Formula	Symmetry	Theory	Result
Rh2S3	R-3c	r²SCAN shifted to the HSE06 gap	n_⊥c (λ = 589 nm) 5.09; refractive index n in the crystallographic c direction at λ = 589 nm 5.67
CaCuO₂	Cmcm, orthorhombic	r²SCAN shifted to the HSE06 gap	RI at 589 nm (along a) 1.84; n (E ∥ b, λ = 589 nm) 2.06; refractive index n in the crystallographic c direction at λ = 589 nm 2.85
La₄MgTi₃O₁₂	P1̄, triclinic	r²SCAN+U shifted to the HSE06 gap	refractive index n in the crystallographic c direction at λ = 589 nm 1.38; refractive index for 589 nm light polarised at an angle of 43° to the a-axis 2.12; refractive index at 589 nm for light polarized at 43° to b 2.53
LiTl₃Pa₂Se₆	C2/m, monoclinic	r²SCAN+rVV10 shifted to the HSE06 gap	589 nm index of refraction with vibration direction nearly normal to (001) 2.67; refractive index at 589 nm for light polarized at 10° to b 2.70; refractive index for 589 nm light polarised at an angle of 4° to the a-axis 2.81
SmTbBr₃	C2/m, monoclinic	r²SCAN+rVV10 shifted to the HSE06 gap	RI (589 nm, ⊥ bc plane) 1.95; refractive index n in the crystallographic c direction at λ = 589 nm 2.53; n (E ∥ b, λ = 589 nm) 2.54
SnICl	Pnma, orthorhombic	r²SCAN+rVV10 shifted to the HSE06 gap	RI at 589 nm (along a) 2.56; n (E ∥ b, λ = 589 nm) 2.88; refractive index n in the crystallographic c direction at λ = 589 nm 2.62
C₁₂H₁₅Cl₂NO₂S	Cc, monoclinic	r²SCAN+rVV10 shifted to the HSE06 gap	n (E ∥ b, λ = 589 nm) 1.72; 589 nm index of refraction with vibration direction nearly normal to (001) 1.73; refractive index for 589 nm light polarised at an angle of 6° to the a-axis 1.75
AlSe	P-6m2	r²SCAN+rVV10 shifted to the HSE06 gap	n_⊥c (λ = 589 nm) 2.74; refractive index n in the crystallographic c direction at λ = 589 nm 2.58
Ce₃CuSnS₇	P6₃, hexagonal	r²SCAN shifted to the HSE06 gap	n_⊥c (λ = 589 nm) 2.55; refractive index n in the crystallographic c direction at λ = 589 nm 2.48
KPbBiCl₆	P3̄1c, trigonal	r²SCAN shifted to the HSE06 gap+SOC	n_⊥c (λ = 589 nm) 2.03; refractive index n in the crystallographic c direction at λ = 589 nm 1.98
K2FeF5	C2/m	r²SCAN+U shifted to the HSE06 gap	n at 589 nm along the indicatrix axis 52° from the crystallographic c axis 1.48; n (E ∥ b, λ = 589 nm) 1.50; refractive index for 589 nm light polarised at an angle of 24° to the a-axis 1.50
Ac₂NI₂Cl	Ibam, orthorhombic	r²SCAN+rVV10 shifted to the HSE06 gap	RI at 589 nm (along a) 2.27; n (E ∥ b, λ = 589 nm) 2.28; refractive index n in the crystallographic c direction at λ = 589 nm 2.32